Calculated properties

Within rev-vdW-DF2, Ti(cyclo[CCHCHCHCH]) adsorbed on Si-terminated C54-TiSi2(111) precovered with 8.8 Si per nm² (cell cross-section 1.36 nm^2) is found to have a closest Ti(ads)–Si(surf) contact of 2.45 angstrom, a minimum Ti(ads)-Ti(surf) bond distance of 3.10 angstrom, a closest C(ads)–Si(surf) contact of 1.87 angstrom, a d_max(Ti-C) within the adsorbate of 2.39 angstrom and a maximum C-C bond length within the adsorbate of 1.44 angstrom.